First-principles data

Within PET-OMat-S (machine-learned potential), Cr4NbGa3 in I4/mmm is found to have an elastic stiffness coefficient c44 of 92.76 GPa, a Poisson's ratio (Voigt–Reuss–Hill average) of 0.265, a longitudinal sound speed in the polycrystalline material of 5.731 km/s, a polycrystalline transverse sound velocity of 3.243 km/s and a Debye temperature from elastic constants of 441.9 K.

Pd4Ag5 in #12 (-0.75% biaxial strain in the (001) plane) was studied in r2SCAN, where its volume per atom equals 16 Å³ per atom.

Within PBEsol, HfMnRhFe in P-42m is found to have a volume per atom of 14 Å³ per atom.

Nb4Au3 in #191 was studied in HISS, where its electronic density of states near the Fermi level (within about 0.2 eV) equals 0.800 states/eV per atom, its modulus of rigidity (Hill average) equals 65.56 GPa, its isotropic Young's modulus in the Voigt–Reuss–Hill (VRH) scheme equals 177.0 GPa, its elastic stiffness coefficient c11 equals 280.1 GPa, its elastic stiffness coefficient c12 equals 197.3 GPa and its elastic stiffness coefficient c13 equals 118.1 GPa.